First-principles data

## prereaction complex for gas-phase formation of Rh(CH3O)3F3 and HF from Rh(CH3O)2F4 and CH3OH by protonolysis, quartet
ωB97X-D3(BJ) results
hydrogen–fluorine distance for the bond that the reaction forms: 1.05 Å
Mayer bond order of the H–F bond formed in the reaction: 0.65